Simulation summary

gas-phase reaction between ZrCl4 and SiH3 yielding ZrCl3 and SiH3Cl by abstraction
functional: ωB97X-D3(BJ)
molar reaction entropy ΔrS at T = 298 K and p = 1 bar: 12.8 J/(mol K)
ΔZPE_rxn: 8.8 kJ mol⁻¹

a-InGaZnO (In:Ga:Zn = 1:3:2), O atom (neighbours Ga at 1.90 Å (which has 3 O), Ga at 1.91 Å (4 O), Ga at 1.97 Å (4 O); 2.18 Å from the defect) at an O vacancy (charge +1; the missing O was bonded to 3 Ga; nearest metals Ga at 1.9 Å, Ga at 1.9 Å, Ga at 2.1 Å, Ga at 3.5 Å and Ga at 3.6 Å)
functional: HSE06 on r2SCAN geometries
remark: not checked against measurements; a learned potential made the glass; this form is never the stable one in HSE06
one-third of the trace of the ¹⁷O hyperfine tensor: -93.0 MHz
¹⁷O hyperfine principal value (smallest in magnitude): -83.0 MHz
¹⁷O HFC tensor principal value of intermediate magnitude: -83.0 MHz
¹⁷O hyperfine tensor eigenvalue of greatest magnitude: -112 MHz

W(110) (clean surface), reaction [C2H5S]* + HfCp(NMe2)3 → NMe2* + [C2H5S]Hf(C5H5)(NMe2)2 (HfCp(NMe2)3 = (cyclopentadienyl)tris(dimethylamido)hafnium) at a full inhibitor layer of ethanethiol (bound by EtSH → C2H5S* + ½ H2; 6.1 per nm²), less one molecule per cell,, 1.48 nm² supercell, gas pressure 10 Pa
functional: transition-state theory on r2SCAN+rVV10
remark: not checked against measurements; from a constrained structure, not a true saddle; the final products' energy is unknown; with estimated vibrations
log10 of the site-normalized net reaction rate in s⁻¹ at 150 °C, with competing channels neglected: -28.4
log10 of the site-normalized net reaction rate in s⁻¹ at 250 °C, with competing channels neglected: -24.3
log10 of the site-normalized net reaction rate in s⁻¹ at 350 °C, with competing channels neglected: -21.5

gas-phase dissociative electron attachment e⁻ + Mo(iPrCp)2H2 → Mo(iPrCp)2H⁻ + H
functional: r2SCAN-D4//ωB97X-D3(BJ)
remark: not checked against measurements
thermochemical threshold Eth(0 K): 2.04 eV

gas-phase conversion of NbI5 to Nb(NH2NH)I4 via protonolysis by N2H4 with release of HI
functional: PW6B95-D3(BJ)//ωB97X-D3(BJ)
remark: the same calculation in ωB97M-V missed its lab check on activation energies
singlet TS enthalpy at 298 K with respect to the isolated reactants (step 2 of 2): -40.7 kJ mol⁻¹

amorphous InGaZnO4, O atom (bonded to 1 In and 3 Ga; to 1 In and 2 Ga without the defect; 3.92 Å from the defect) at an O vacancy holding two H (charge +2; as one H on metal and a hydroxyl; the missing O was bonded to 2 Ga and 1 Zn; nearest metals Ga at 2.0 Å, Zn at 2.1 Å, Ga at 2.5 Å, Ga at 3.1 Å and In at 3.4 Å)
functional: HSE06 on r2SCAN geometries
remark: such values missed their lab check; a learned potential made the glass
¹⁷O quadrupolar coupling constant C_Q: -1.40 MHz

amorphous HfO2 surface with an OH density of 6.7 nm⁻², reaction [C4H9S]* + HfCl4 → Cl* + [C4H9S]HfCl3 at a full inhibitor layer of butanethiol (bound by BuSH + OH* → C4H9S* + H2O; 3.3 per nm²), less one molecule per cell,, A = 1.19 nm² per cell
functional: HSE06-D3(BJ)//r2SCAN+rVV10
remark: not checked against measurements; from a constrained structure, not a true saddle; one patch of a glass that a learned potential made; the constraint may raise the top
TS energy relative to separated reactants: -1.21 eV
reaction barrier from the adsorbed state: 0.71 eV

crystalline InGaZnO4 (R3m) containing 7.7×10²⁰ cm⁻³ of substitutional Hf on 6.25% of the Zn positions, periodically doped crystal, Ga and Zn segregated by layer, neutral dopants, cell held at the pristine r2SCAN size and shape, no spin-orbit interaction
functional: LAK on r2SCAN geometries
remark: the same calculation in HSE06 missed its lab check
optical effective mass along the c axis (undoped host, rigid bands, same electron concentration): 0.604 m_0
in-plane (⊥ c) electron optical mass for the rigid-band host at equal carrier concentration: 0.456 m_0